Relaxed structures from a DFT study of interstitial H near the interface of Si3N4 on the polar faces of GaN

They can include metastable forms and reference structures, such as a clean host or a free molecule. Learned potentials proposed many of the starting structures, and made any amorphous part.

A periodic cell (Ga150H43N292Si100, charge -1), relaxed in HSE06:
585
Lattice="11.0371 11.4701 0 -11.9201 11.4701 0 -0.2932 -0.2245 23.9293" pbc="T T T"
H -4.243 10.309 0.025
H 7.247 10.303 0.019
N -1.756 12.702 0.446
N 9.721 12.7 0.445
N 0.031 6.632 0.54
N -0.412 18.096 0.542
N -2.293 4.405 0.683
N -2.735 15.877 0.677
N 0.764 3.568 0.836
N 2.168 8.859 0.836
N -0.939 9.637 0.791
N -7.167 11.09 0.783
N 4.307 11.085 0.772
N -4.921 13.437 0.818
N 6.553 13.436 0.815
N -8.075 14.19 0.836
N 3.399 14.182 0.835
N 0.322 15.033 0.835
N -5.783 16.453 0.753
N 5.692 16.45 0.76
N 1.727 20.328 0.837
N -1.38 21.106 0.788
N 3.058 5.779 0.883
N -3.173 7.359 0.927
N -6.212 8.079 0.898
N 5.267 8.079 0.896
N -10.231 11.903 0.861
N 1.246 11.902 0.862
N 2.616 17.246 0.884
N -3.612 18.829 0.925
N -4.06 10.404 1.012
N 7.419 10.403 1.006
Ga -2.247 10.973 1.32
Ga 9.232 10.971 1.318
Ga -3.177 13.972 1.252
Ga 8.298 13.97 1.251
Ga 0.405 1.682 1.359
Ga -0.527 4.877 1.413
Ga 4.758 6.262 1.412
Ga 1.782 7.032 1.366
Ga -1.344 7.842 1.351
Ga 0.841 10.182 1.396
Ga 6.089 11.741 1.447
Ga -8.54 12.375 1.45
Ga -0.037 13.151 1.364
Ga -6.224 14.647 1.406
Ga 5.251 14.643 1.408
Ga -0.968 16.344 1.413
Ga 4.314 17.731 1.414
Ga 1.34 18.499 1.366
Ga -1.784 19.31 1.351
Ga 0.401 21.653 1.393
Ga 2.585 4.085 1.464
Ga -3.632 5.562 1.455
Ga -7.56 9.339 1.494
Ga 3.919 9.338 1.494
Ga -5.386 11.744 1.456
Ga 2.938 12.37 1.452
Ga 2.142 15.551 1.464
Ga -4.071 17.034 1.453
Ga -4.478 8.617 1.561
Ga 7.002 8.615 1.559
N 0.354 1.745 3.335
N -0.513 4.836 3.334
N -1.374 7.849 3.313
N -2.259 10.941 3.3
N 9.219 10.939 3.296
N -0.087 13.214 3.341
N -3.121 13.979 3.271
N 8.355 13.977 3.267
N -0.953 16.303 3.335
N -1.814 19.317 3.312
N 2.571 4.004 3.406
N -3.604 5.552 3.376
N 4.819 6.319 3.383
N 1.691 7.093 3.35
N -7.568 9.365 3.413
N 3.911 9.365 3.412
N 0.814 10.124 3.367
N -5.385 11.669 3.406
N 6.091 11.666 3.4
N -8.443 12.421 3.401
N 3.035 12.418 3.404
N -6.263 14.735 3.367
N 5.212 14.733 3.369
N 2.128 15.471 3.407
N -4.043 17.022 3.375
N 4.375 17.788 3.385
N 1.249 18.561 3.352
N 0.372 21.594 3.364
N -4.476 8.615 3.465
N 7.004 8.614 3.462
Ga 0.802 3.513 3.994
Ga -2.269 4.27 3.979
Ga 3.026 5.81 3.976
Ga -0.052 6.605 4.014
Ga -3.128 7.336 4.018
Ga 2.123 8.863 4.024
Ga -0.95 9.649 3.979
Ga -4.022 10.429 4.011
Ga 7.455 10.429 4.008
Ga -10.237 11.924 3.981
Ga 1.242 11.923 3.987
Ga -1.829 12.71 3.995
Ga 9.649 12.709 3.989
Ga -4.906 13.47 3.958
Ga 6.571 13.467 3.957
Ga -8.016 14.207 4.024
Ga 3.46 14.205 4.029
Ga 0.361 14.982 4
Ga -2.708 15.741 3.983
Ga -5.816 16.503 4.021
Ga 5.661 16.501 4.021
Ga 2.583 17.277 3.979
Ga -0.494 18.072 4.016
Ga -3.569 18.806 4.018
Ga 1.68 20.332 4.022
Ga -1.391 21.118 3.977
Ga -6.249 8.084 4.059
Ga 5.231 8.085 4.059
Ga -7.134 11.159 4.055
Ga 4.345 11.158 4.058
N -1.389 1.226 5.948
N 0.808 3.516 5.946
N -2.268 4.276 5.928
N 3.024 5.811 5.941
N -0.953 9.65 5.938
N -4.912 13.46 5.931
N 6.565 13.458 5.928
N -2.706 15.748 5.935
N 2.58 17.275 5.944
N -1.396 21.118 5.933
N -0.067 6.589 5.958
N -3.137 7.345 5.958
N -6.252 8.095 5.991
N 5.228 8.098 5.992
N -9.349 8.875 5.968
N 2.131 8.877 5.97
N -4.025 10.415 5.962
N 7.452 10.415 5.956
N -7.135 11.161 5.996
N 4.343 11.16 5.999
N -10.233 11.93 5.953
N 1.245 11.929 5.96
N -1.83 12.696 5.958
N -8.015 14.216 5.971
N 3.46 14.214 5.978
N 0.366 14.984 5.955
N -5.804 16.505 5.962
N 5.671 16.504 5.962
N -0.51 18.053 5.96
N -3.579 18.815 5.958
Ga 0.375 1.735 6.614
Ga -2.717 2.493 6.588
Ga 2.58 4.029 6.588
Ga -0.504 4.795 6.581
Ga -3.597 5.553 6.567
Ga 4.785 6.302 6.602
Ga 1.712 7.087 6.594
Ga -1.378 7.88 6.603
Ga -4.477 8.626 6.581
Ga 7.005 8.629 6.584
Ga -7.584 9.372 6.609
Ga 3.896 9.372 6.616
Ga -10.674 10.153 6.616
Ga 0.808 10.152 6.62
Ga -2.265 10.914 6.615
Ga 9.212 10.915 6.611
Ga -5.361 11.682 6.601
Ga 6.119 11.68 6.604
Ga -8.474 12.438 6.614
Ga 3.005 12.436 6.623
Ga -0.063 13.204 6.624
Ga -3.158 13.966 6.59
Ga -6.246 14.716 6.593
Ga 5.232 14.713 6.595
Ga 2.135 15.496 6.602
Ga -0.942 16.262 6.596
Ga -4.036 17.026 6.57
Ga 4.34 17.77 6.603
Ga 1.269 18.554 6.591
Ga -1.819 19.348 6.603
N -2.722 2.497 8.538
N 2.584 4.027 8.539
N -0.497 4.804 8.525
N -3.604 5.568 8.502
N -6.695 6.291 8.549
N 4.79 6.291 8.549
N 1.715 7.09 8.535
N -4.487 8.63 8.524
N 6.997 8.632 8.525
N -7.586 9.36 8.544
N -3.164 13.972 8.542
N -6.253 14.71 8.544
N 5.224 14.708 8.543
N -0.93 16.264 8.548
N -4.042 17.037 8.506
N 1.273 18.556 8.529
N -1.814 19.372 8.547
N 0.382 1.739 8.579
N -1.376 7.909 8.55
N 3.892 9.357 8.553
N -10.669 10.15 8.581
N 0.813 10.147 8.588
N -2.268 10.913 8.575
N 9.207 10.915 8.561
N -5.374 11.668 8.561
N 6.106 11.666 8.561
N -8.472 12.441 8.564
N 3.002 12.437 8.574
N -0.057 13.201 8.595
N 2.134 15.492 8.559
Ga -2.277 4.3 9.128
Ga -0.059 6.606 9.138
Ga -3.149 7.356 9.125
Ga -6.25 8.085 9.148
Ga 5.237 8.085 9.148
Ga -2.716 15.775 9.138
Ga -0.495 18.077 9.147
Ga -3.587 18.828 9.128
Ga -1.394 1.225 9.207
Ga 0.832 3.535 9.206
Ga -5.355 5.017 9.163
Ga 3.014 5.802 9.201
Ga -9.346 8.859 9.205
Ga 2.134 8.861 9.223
Ga -4.04 10.399 9.195
Ga 7.446 10.404 9.211
Ga -7.163 11.143 9.175
Ga 4.321 11.144 9.181
Ga -1.837 12.702 9.199
Ga 6.55 13.449 9.198
Ga -4.93 13.451 9.195
Ga -8.026 14.225 9.21
Ga 3.455 14.221 9.219
Ga 0.391 14.987 9.243
Ga -5.793 16.489 9.165
Ga 2.567 17.274 9.208
Ga -0.936 9.681 9.287
Ga -10.219 11.922 9.255
Ga 1.262 11.912 9.277
Ga -1.391 21.155 9.285
N -2.283 4.341 11.048
N -3.141 7.379 11.039
N -3.577 18.844 11.042
N -1.405 1.244 11.141
N -5.343 4.983 11.111
N 3.007 5.806 11.148
N -0.066 6.646 11.056
N -6.24 8.05 11.085
N 5.247 8.042 11.084
N -7.203 11.092 11.11
N 4.275 11.093 11.111
N -1.863 12.717 11.139
N -2.72 15.812 11.063
N -5.777 16.449 11.117
N -0.495 18.108 11.068
N 0.836 3.577 11.17
N -9.328 8.828 11.151
N 2.145 8.834 11.179
N -4.056 10.395 11.164
N 7.429 10.398 11.168
N -10.209 11.914 11.223
N 1.264 11.894 11.247
N -4.93 13.43 11.163
N 6.55 13.432 11.161
N -8.029 14.229 11.164
N 3.452 14.226 11.169
N 0.386 15 11.238
N 2.558 17.277 11.154
N -0.932 9.744 11.32
N -1.392 21.209 11.282
Ga -0.523 4.874 11.647
Ga -2.7 2.558 11.71
Ga -3.609 5.619 11.715
Ga 4.797 6.247 11.714
Ga -6.684 6.251 11.714
Ga -1.395 7.898 11.738
Ga -4.488 8.585 11.713
Ga 7.001 8.595 11.708
Ga -5.453 11.626 11.728
Ga 6.035 11.628 11.743
Ga -3.151 14.038 11.71
Ga -0.955 16.343 11.659
Ga -4.048 17.096 11.727
Ga -1.828 19.378 11.728
Ga 0.364 1.766 11.784
Ga 1.67 7.053 11.816
Ga -7.56 9.284 11.761
Ga 3.934 9.283 11.751
Ga -8.443 12.431 11.844
Ga -0.089 13.181 11.843
Ga -6.262 14.68 11.781
Ga 5.223 14.682 11.783
Ga 1.238 18.539 11.841
Ga 2.592 4.053 11.918
Ga -10.576 10.104 11.923
Ga -2.357 11.004 11.865
Ga 3.036 12.427 11.862
Ga 2.165 15.522 11.925
Ga 0.927 10.105 12.004
Ga 9.115 11.027 11.99
H 0.33 1.857 13.319
H -11.825 11.283 13.391
H -8.2 12.565 13.435
H 3.194 12.574 13.44
H -0.226 12.99 13.388
N -2.541 2.957 13.554
N -0.689 5.195 13.581
N -3.4 5.772 13.626
N -6.471 6.097 13.609
N 5.003 6.065 13.613
N -1.491 7.812 13.634
N -4.506 8.274 13.602
N 6.979 8.256 13.597
N -5.832 11.457 13.56
N 5.585 11.457 13.562
N -2.982 14.426 13.564
N -1.11 16.679 13.595
N -3.817 17.255 13.643
N -1.911 19.305 13.635
N 1.392 7.127 13.737
N 4.059 8.655 13.743
N 2.921 4.233 13.806
N -7.428 8.696 13.761
N 8.494 11.52 13.841
N 2.504 15.747 13.804
N 0.968 18.652 13.768
N -9.898 9.852 13.899
N -2.908 11.473 13.943
N -6.373 14.566 13.868
N 5.121 14.594 13.872
H -0.028 4.532 14.017
N 1.565 9.809 13.959
H -0.445 16.016 14.018
Si -2.336 4.568 14.083
H -7.191 9.631 14.126
H 4.278 9.592 14.117
H -5.407 14.812 14.108
H 6.094 14.834 14.095
Si -2.754 16.048 14.088
Si -3.088 7.406 14.151
Si -6 7.608 14.202
Si 5.495 7.577 14.196
Si -3.507 18.897 14.154
Si -0.227 6.824 14.263
Si -0.644 18.321 14.271
Si -7.398 16.075 14.352
Si 4.111 16.109 14.362
H 0.399 2.689 14.462
Si 2.382 8.329 14.478
Si -10.977 10.914 14.55
H -2.17 10.977 14.488
H 0.015 14.123 14.468
Si 1.923 19.895 14.526
Si -4.531 11.172 14.629
Si 6.964 11.178 14.565
Si -6.364 12.768 14.603
Si 5.172 12.789 14.604
Si 8.384 13.113 14.643
Si -3.101 13.187 14.724
N 0.51 3.412 15.178
N 0.116 14.865 15.163
Si 2.154 3.844 15.286
Si 0.898 10.593 15.253
N -4.685 12.834 15.288
N 6.798 12.835 15.289
Si 1.739 15.376 15.275
N -10.549 12.267 15.495
N 1.075 12.269 15.516
H -2.111 21.644 15.466
N -0.805 10.64 15.678
N -1.218 22.042 15.741
N -2.294 4.342 15.75
N -2.703 15.804 15.754
N -1.435 1.82 15.911
N -5.802 7.639 15.912
N 5.71 7.62 15.908
N -3.018 7.836 15.86
N -4.878 10.161 15.936
N 6.581 10.17 15.899
N -7.293 11.866 15.921
N 4.205 11.929 15.919
N -1.824 13.306 15.913
N -8.627 14.081 15.851
N 2.921 14.203 15.853
N -3.412 19.383 15.858
N -0.393 6.769 16.014
N -0.814 18.263 16.02
N -7.262 16.208 16.077
N 4.262 16.287 16.094
Si -0.91 3.446 16.176
N 2.809 8.029 16.166
N -8.703 8.129 16.22
Si -1.3 14.929 16.176
Si -0.546 12.267 16.281
Si -9.013 12.485 16.322
Si 2.577 12.641 16.286
Si -0.172 0.816 16.353
H -2.43 5.137 16.356
N 1.944 5.22 16.406
Si -4.447 8.57 16.446
Si 7.04 8.598 16.424
H -2.841 16.601 16.36
N 1.517 16.725 16.404
Si -1.675 7.569 16.896
Si -7.118 7.925 16.913
Si 4.383 7.908 16.894
N 1.293 10.019 16.892
Si -6.197 10.839 16.932
Si 5.279 10.855 16.9
Si -2.067 19.091 16.906
Si -7.465 14.711 16.966
Si 4.093 14.795 16.984
Si 0.487 5.721 17.149
H -5.541 13.489 17.059
H 5.969 13.504 17.053
Si 3.445 5.354 17.197
N -9.933 10.37 17.226
Si 3.009 16.848 17.212
Si 0.066 17.224 17.162
Si -0.359 10.188 17.296
Si -0.518 21.7 17.386
N 4.256 9.559 17.516
N -0.436 4.192 17.62
Si 2.52 9.152 17.587
N -7.144 9.534 17.606
N -0.846 15.686 17.616
Si -8.89 9.236 17.7
N -6.271 13.777 17.714
N 5.251 13.812 17.717
H -5.087 17.53 17.828
H -4.672 6.045 17.854
N -1.17 8.902 17.934
N 2.143 12.818 17.932
N -1.466 20.416 17.915
N -0.172 0.326 18.013
N -0.587 11.774 18.003
N -9.395 12.847 17.95
N -2.08 6.425 18.093
N 4.071 6.668 18.083
N 7.098 8.764 18.142
N -2.499 17.938 18.089
N 3.618 18.152 18.108
N 3.484 3.977 18.203
N -4.367 8.749 18.161
N -5.057 11.579 18.181
N 6.412 11.576 18.169
N 3.06 15.458 18.208
H 1.596 12.078 18.341
H -9.759 12.054 18.452
N 0.603 6.727 18.583
N 0.19 18.198 18.607
H -3.168 13.607 18.671
H 8.3 13.602 18.673
Si -3.547 5.984 18.802
Si -3.969 17.474 18.784
Si -4.1 10.345 18.881
Si 7.378 10.352 18.872
Si 2.231 14.189 18.943
Si -9.271 14.202 18.954
N -1.844 2.197 19.149
Si -1.421 3.878 19.062
Si -6.011 12.728 19.145
Si 5.473 12.733 19.142
N -2.263 13.674 19.126
Si -1.849 15.356 19.052
N -3.124 4.418 19.343
N 2.114 8.833 19.324
N -3.555 15.903 19.323
Si -1.122 0.675 19.433
Si -0.91 6.503 19.372
N -9.298 8.793 19.415
Si -1.551 12.146 19.422
Si -1.331 17.983 19.379
N -2.493 10.662 19.504
N 8.989 10.65 19.494
Si -1.364 9.287 19.633
Si -1.773 20.768 19.609
Si -4.968 8.112 19.721
Si 6.508 8.119 19.704
Si 4.279 6.267 19.806
Si 3.842 17.734 19.828
Si 1.605 7.252 19.926
N 4.542 11.396 19.948
N 1.287 3.027 19.991
N -6.936 11.397 19.963
N 0.855 14.488 19.969
Si 1.189 18.71 19.966
N -0.552 4.972 20.084
N -8.123 13.761 20.137
N 3.366 13.757 20.133
N -0.986 16.443 20.082
N -6.49 16.369 20.168
N 4.992 16.359 20.18
N -4.41 18.33 20.238
N 2.568 5.852 20.267
N -3.973 6.847 20.256
N -1.576 7.766 20.317
N -6.568 7.905 20.287
N 4.9 7.917 20.25
N -4.832 9.741 20.32
N 6.644 9.745 20.309
N -5.523 13.95 20.345
N 2.136 17.298 20.294
N -2.011 19.252 20.305
Si -4.368 4.034 20.437
N 5.956 13.936 20.361
Si -4.81 15.519 20.417
N -9.767 11.774 20.537
N 1.703 11.777 20.506
Si 1.12 4.654 20.619
N -0.018 9.879 20.579
Si -9.734 10.042 20.595
Si 1.726 10.051 20.566
Si 0.69 16.115 20.617
N -0.443 21.355 20.575
Si -7.024 14.829 20.745
Si -6.685 9.728 20.811
Si 4.79 9.733 20.79
Si -8.136 12.201 20.813
Si 3.336 12.192 20.797
Si 4.457 14.821 20.756
N -0.483 0.921 21.148
Si 1.138 1.588 21.066
H -0.375 10.69 21.097
N -0.923 12.395 21.141
Si 0.695 13.06 21.053
H -0.805 22.163 21.094
Si -2.779 7.364 21.468
N 0.7 7.354 21.546
H 0.155 8.213 21.492
Si -3.217 18.846 21.456
H -0.282 19.678 21.5
N 0.258 18.816 21.563
N -8.317 9.882 21.698
N 3.149 9.877 21.66
Si -4.203 10.083 21.915
Si 7.269 10.083 21.907
N 7.934 11.741 22.148
N -4.11 4.288 22.175
N -3.54 11.741 22.153
N -4.551 15.768 22.16
N 0.776 4.827 22.329
N -3.266 8.734 22.325
N 8.205 8.736 22.32
N 0.331 16.289 22.326
N -1.931 6.019 22.364
N -5.928 10.145 22.409
N 5.537 10.138 22.393
N -7.394 15.101 22.407
N 4.084 15.09 22.416
N -2.373 17.495 22.356
Si -1.667 1.25 22.506
N 1.682 2.296 22.548
N -1.352 3.025 22.527
H -4.344 12.28 22.489
H 7.127 12.288 22.465
N -7.825 12.409 22.486
N 3.636 12.397 22.474
Si -2.107 12.721 22.504
N 1.237 13.763 22.539
N -1.796 14.495 22.524
H -5.984 6.107 22.56
H 5.5 6.115 22.555
Si -0.166 6.231 22.643
Si -0.609 17.694 22.646
Si -2.505 4.389 22.836
Si -2.948 15.863 22.829
Si 4.06 10.817 22.949
Si -6.126 16.187 22.929
Si 5.35 16.18 22.937
Si 0.384 3.347 23.044
Si -7.406 10.828 22.963
Si -8.483 13.875 23.043
Si 2.99 13.866 23.042
Si -0.061 14.812 23.043
H 1.929 8.637 23.746
H -1.304 9.396 23.702
H 1.492 20.106 23.746
H -1.744 20.864 23.699
H -3.514 7.295 23.848
H -6.465 7.91 23.81
H 5.014 7.91 23.808
H -3.954 18.765 23.845
